Calculated properties

orthorhombic CoCuInBi intermetallic (Pmc2₁, No. 26), (010) surface, film 16.4 angstroms in thickness | HISS | vacuum work function: 4.4 eV
monoclinic ordered Ta₀.₅Nb₀.₅NiAl₂(010) surface (Cm, No. 8), film 9.4 angstroms in thickness | rev-vdW-DF2 | vacuum work function: 4.5 eV
Hg3SSe2 (Cc) | r²SCAN (remark: doubtful) | heat of formation: -0.2 eV per atom
orthorhombic strontium copper sulfide (Sr₂Cu₃S₅) (Immm, No. 71) | r²SCAN | average volume per atom: 20 Å³ per atom
monoclinic BaAg₂SiS₂Te₂ (C2, No. 5) | r²SCAN+SOC (remark: doubtful: it includes the strain energy of another functional's geometry) | heat of formation: -0.8 eV per atom
ScZr2In3 (Cmmm) | optB88-vdW | computed E_gap: 0.0 eV
rhombohedral sodium indium chloride (Na₃InCl₆) (R3, No. 146), neutral Cl self-interstitial (Clᵢ), supercell size: 30 atoms | LDA (remark: doubtful) | computed largest eigenvalue gap in the neighborhood of the Fermi level: 1.992 eV
Chevrel-phase Mo₃Se₄, Cd-on-Mo substitution (Cd_Mo), 1/12 substitution | HSE06 (remark: doubtful: the cell isn't fully relaxed) | ΔE_sub: 1.6 eV